DFT results

crystal & symmetry & system & method & result \\
\hline
Ga$_3$Al$_3$InP$_4$Sb$_3$ & Cm & (001) biaxial strain, ε = -1.5% & PBEsol & lowest optical phonon at the zone centre (negative if imaginary) 21.90 cm⁻¹ \\
YEu$_4$Ba & P4/mmm & - & PBEsol & formation energy 0.04 eV per atom \\
TlRb$_2$KCl$_6$ & R$\bar{3}$ & - & r2SCAN+SOC & volume 32.7 Å³ per atom \\
Ag3Au3O4 & R-3m & - & PET-OMat-S (machine-learned potential) & lowest optical phonon at the zone centre (negative if imaginary) 50.64 cm⁻¹ \\
Al$_3$RhRu$_4$Ti$_2$ & P4mm & - & MVS & density of states within about 0.2 eV of the Fermi level 0.450 states/eV per atom \\
ordered In$_{0.5}$Al$_{0.25}$Ga$_{0.25}$Se & P1 & - & LDA & calculated band gap 0.39 eV \\
Pt2ZnB & Imma & - & PET-MAD-S 1.6 (machine-learned potential) & shear modulus (Hill average) 23.02 GPa; Young's modulus (Hill average) 63.58 GPa; highest zone-centre vibration of the computed cell 672.4 cm⁻¹; Poisson's ratio (Hill average) 0.381; longitudinal speed of sound in a polycrystal 2.967 km/s; transverse speed of sound in a polycrystal 1.302 km/s \\
ordered MgSe$_{0.5}$Te$_{0.5}$ & P3m1 & - & r2SCAN & static dielectric constant 7.2 \\